First-principles data

Crystal & System & Theory & Remark & 0 K bond dissociation energy [eV] \\
\hline
vapor-phase Ru(CO)3 splitting into neutral Ru(CO)2 and CO fragments & - & ωB97M-V//ωB97X-D3(BJ) & not checked against measurements & 1.53 \\
gas-phase dissociation AlMe2(tBu) → AlMe2 + tBu & - & CCSD(T)//ωB97X-D3(BJ) & not checked against measurements & 3.02 \\
gas-phase dissociation W(O)Me → WO + CH3 & - & B2GP-PLYP-D3(BJ)//ωB97X-D3(BJ) & not checked against measurements; a ground state's spin is unsure & 2.63 \\
gas-phase dissociation TeH(vinyl) → TeH + C2H3 & - & r²SCAN-D4//ωB97X-D3(BJ) & not checked against measurements & 2.42 \\
gas-phase dissociation Me2C=CH2 → CH3C(CH)CH3 + H & parent molecule: isobutene & PBE0-D3(BJ)//ωB97X-D3(BJ) & not checked against measurements & 4.63 \\
reaction CF2BrCF2Br(g) → CF2BrCF2(g) + Br(g) & parent molecule: 1,2-dibromotetrafluoroethane & B2GP-PLYP-D3(BJ)//ωB97X-D3(BJ) & not checked against measurements & 2.75 \\
vapor-phase AuCl(C2H4) splitting into neutral AuCl and C2H4 fragments & - & PBE0-D3(BJ)//ωB97X-D3(BJ) & not checked against measurements & 2.17 \\
the gas-phase dissociation Ti(OMe)3(SMe) → Ti(OMe)2(SMe) + OCH3 & - & r²SCAN-D4//ωB97X-D3(BJ) & not checked against measurements & 4.15 \\
reaction RuCl3Br(g) → RuCl3(g) + Br(g) & - & CCSD(T)//ωB97X-D3(BJ) & not checked against measurements; some of this molecule's thresholds have a large triples correction; a ground state's spin is unsure & 1.94 \\
gas-phase dissociation SiH2(NEt2)2 → SiH(NEt2)2 + H & - & B2GP-PLYP-D3(BJ)//ωB97X-D3(BJ) & not checked against measurements & 3.85 \\
vapor-phase TiF2(NH3) splitting into neutral TiF2 and NH3 fragments & - & ωB97M-V//ωB97X-D3(BJ) & not checked against measurements & 1.20 \\
reaction TaF4(OH)(g) → TaF3(OH)(g) + F(g) & - & r²SCAN-D4//ωB97X-D3(BJ) & not checked against measurements & 6.11 \\
gas-phase dissociation SiMe3(NEtMe) → SiMe2(NEtMe) + CH3 & - & B2GP-PLYP-D3(BJ)//ωB97X-D3(BJ) & not checked against measurements & 3.76 \\
the gas-phase dissociation EtSH → CH2SH + CH3 & parent molecule: ethanethiol & ωB97M-V//ωB97X-D3(BJ) & not checked against measurements & 3.55 \\
the gas-phase dissociation HfCl3(dmp) → HfCl3 + dmp & dmp: 3-dimethylaminopropyl & PBE0-D3(BJ)//ωB97X-D3(BJ) & not checked against measurements & 4.02 \\
reaction MoO2Cl(OH)(g) → MoOCl(OH)(g) + O(g) & - & B2GP-PLYP-D3(BJ)//ωB97X-D3(BJ) & not checked against measurements & 6.57 \\